bare Ru(0001), bis(ethylcyclopentadienyl)ruthenium adsorbed on a full inhibitor layer of 1,2-ethanedithiol (bound by ethanedithiol → C2H5S2* + ½ H2; 3.2 per nm²), 1.57 nm² cell | rev-vdW-DF2//r2SCAN+rVV10 (remark: not checked against measurements) | molecular adsorption energy (negative if bound) -0.66 eV
amorphous indium-zinc oxide (1:5 In:Zn), O atom (bonded to 1 In and 3 Zn; 3.54 Å from the defect) at interstitial H (charge +1; as a hydroxyl; nearest metals Zn at 2.4 Å, In at 2.8 Å, Zn at 2.8 Å, Zn at 2.8 Å and In at 2.9 Å) | HSE06 on r2SCAN geometries (remark: such values missed their lab check; a learned potential made the glass; includes a lasting rearrangement of the glass) | quadrupole coupling C_Q of ¹⁷O -2.32 MHz